DFT results

Within rev-vdW-DF2, CH2CHCCH(ads) → CH2CHCC(ads) + H(ads) on Al-terminated Ni2Al3(10-11) (remark: not checked against measurements) is found to have a reaction energy with each species adsorbed separately of 0.40 eV.

bond scission in CH2N* forming HCN* + H* on Al-terminated θ-CuAl2(001) after preadsorption of 8.2 N atoms nm⁻² (A = 1.46 nm²) was studied in rev-vdW-DF2 (remark: not checked against measurements; the surface itself rearranges; the layer rearranges into a higher form than its reference, and a lower one may exist; the layer rearranges into a lower form than its reference; the layer has a lower arrangement that the search missed; the search may have missed a lower arrangement of the layer; may include a further rebuilding of the surface), where its reaction energy with each species adsorbed separately equals 0.62 eV.

the formation of CH3* and OH* from CH3OH* on rhodium (211) precovered with CH2CHCH2 at an areal density of 2.8 × 10¹⁴ cm⁻² (A = 1.07 nm²) was studied in rev-vdW-DF2 (remark: not checked against measurements), where its reaction energy with each species adsorbed separately equals -0.36 eV.

the reaction CH3CH* → CH3* + CH* on Al/Ru-terminated RuAl(110) was studied in r2SCAN+rVV10//rev-vdW-DF2 (remark: not checked against measurements; the slab's lower magnetic state isn't used), where its reaction energy with each species adsorbed separately equals -0.37 eV.

Within PBE0-D3(BJ) on r2SCAN+rVV10 geometries, the reaction Si-Si + HCl → Si-Cl + H-Si of one molecule with one Si-Si bond in glassy SiO_x at x = 1.75 (Si40O70 structural model) (one 2.3 Å Si–Si bond chosen for a low-energy product, attacked Si bonded to 3 O and 1 Si, leaving Si bonded to 3 O and 1 Si at 110°, 110° and 111° to the bond) (remark: the same calculation in r2SCAN+rVV10 missed its lab check on reaction energies; the glass is a bond-switching model) is found to have an energy of reaction from the separated gas molecule and glass, negative when energetically favored of -0.87 eV.

Within r2SCAN+rVV10//rev-vdW-DF2, the reaction TiCpCl3* + H* → TiCl3* + CpH* on Si/Ti-terminated C54-TiSi2(131) (axes a < b < c) (remark: this method puts whole depositions too far uphill) is found to have a reaction energy with each species adsorbed separately of -0.80 eV.

The reaction Si-C + CH3OH → Si-OCH3 + H-C of one molecule with one Si-C bond in OSG (SiCOH) with a Si-CH2-Si to Si-O-Si ratio of 1:3 (Si32C16O48H32 cell) (attack at the Si of one SiO2C2 unit, 1.85 Å bond taken as typical, leaving C attached to 2 H and 2 Si at 109°, 109° and 110° to this bond) was studied in PBE0-D3(BJ) on r2SCAN+rVV10 geometries (remark: the same calculation in r2SCAN+rVV10 missed its lab check on reaction energies; the glass is a bond-switching model), where its energy of reaction from the separated gas molecule and glass, negative when energetically favored equals 0.21 eV.

The reaction O-BMe2* + O3 → O-BMe(OOOMe)* (oxidant's insertion; following O-H* + BMe3 → O-BMe2* + CH4; the grafted B is bonded to one O of the surface) on hydroxylated α-cristobalite SiO2(101) with 4.9 single silanols per nm² (surface supercell of 1.63 nm²) was studied in HSE06-D3(BJ)//r2SCAN+rVV10 (remark: not checked against measurements; other bonds change too), where its energy of the product relative to the separated reactants equals -3.22 eV.

Within r2SCAN+rVV10//rev-vdW-DF2, CH2NN(a) → CH2(a) + N2(a) on the platinum (111) surface (remark: not checked against measurements) is found to have a reaction energy with each species adsorbed separately of -1.00 eV.

The ligand transfer F* + AlCl(CH3)2 → Cl* + AlF(CH3)2, which hands Cl to a top Sc atom (originally bonded to 5 F; already with 1 Cl in place of as many F) on 5-fold site on the ScF3(100) surface (cell area 1.62 nm²) was studied in HSE06-D3(BJ)//r2SCAN+rVV10 (remark: not checked against measurements; other bonds change too), where its ΔE (separated reactants → separated products) equals 0.15 eV, its energy change from the separated reactants to the products as adsorbed, desorption not included equals -1.39 eV and its product desorption energy equals 1.54 eV.

The etch step *OH + *OH → *O + H2O(g) (H2O forming from OH and a neighbouring OH; once the site has reacted with 2 HCl) on unmodified (001) face of monoclinic-phase WO3 (cell area 1.08 nm²) was studied in HSE06-D3(BJ)//r2SCAN+rVV10 (remark: not checked against measurements; other bonds change too; the initial surface may have a lower form), where its reaction energy with products at infinite separation, best site found equals 0.31 eV.

Within HSE06-D3(BJ)//r2SCAN+rVV10 with a ωB97M-V cluster correction, the etch step (*N)SiF3 + SF4(g) → *N(SF3) + SiF4(g) (SF4 breaking the last Si-N back bond; once the site has reacted with 2 HF; the site also has a dative bond) on NH2/NH-terminated β-Si3N4(0001) (6.0 NH2/nm², 6.0 NH/nm²) (in-plane cell area of 1.50 nm²) (remark: not checked against measurements; other bonds change too; the reference surface relaxed to a lower form) is found to have a ΔE_rxn with reactants and products at infinite separation of 0.68 eV and an energy of reaction from infinitely separated reactants to surface-bound products prior to desorption of 0.35 eV.

Within RPBE//rev-vdW-DF2, the reaction CHC* → CH* + C* on Al/Co-terminated CoAl(110) (remark: not checked against measurements) is found to have a reaction energy with each species adsorbed separately of 0.04 eV.

Within RPBE//r2SCAN+rVV10, the etch step (*Si)2(*SiCl)SiCl + ClF(g) → (*Si)2SiClF + *SiCl2 (ClF breaking the Si-Si dimer bond) on Cl/Si(100)-(2×1) with Cl-Si-Si-Cl dimers (in-plane cell area of 1.18 nm²) (remark: not checked against measurements; the molecule's second half may instead land elsewhere or escape) is found to have an E(product) − E(separated reactants) of -2.33 eV.

Within HSE06-D3(BJ)//r2SCAN+rVV10, the ligand transfer Cl* + Zn(C2H5)2 → C2H5* + ZnCl(C2H5), which hands C2H5 to a top Hf atom (originally bonded to 4 O and 3 Cl) on chlorinated monoclinic HfO2(-111), with 9.2 Cl per nm² (1.31 nm² cell) (remark: not checked against measurements; includes the strain of a crowded layer) is found to have a reaction energy ΔE = E(separated products) − E(separated reactants), lowest-energy surface structure found of 0.33 eV.

The etch step (*NH)2(*O)SiF + HF(g) + NH3(g) → (*NH)2SiF2 + *OH + NH3(g) (HF breaking the Si-O back bond, with NH3 as the proton's relay) on amorphous Si2N2O with 1.7 NH2, 3.4 OH and 3.4 NH per nm² (at the Si that starts bonded to F at 1.59, O at 1.64, N at 1.69 and N at 1.71 Å, whose 1.64 Å bond breaks, 1.18 nm² cell) was studied in rev-vdW-DF2//r2SCAN+rVV10 (remark: not checked against measurements; its edge-sharing tetrahedra may be unusually reactive; one patch of a glass that a learned potential made; one site of one small amorphous model; the surface is metastable, as it has a lower form), where its ΔE_rxn with reactants and products at infinite separation equals -0.74 eV, its energy of reaction from infinitely separated reactants to surface-bound products prior to desorption equals -1.02 eV and its desorption energy of the gas-phase product equals 0.28 eV.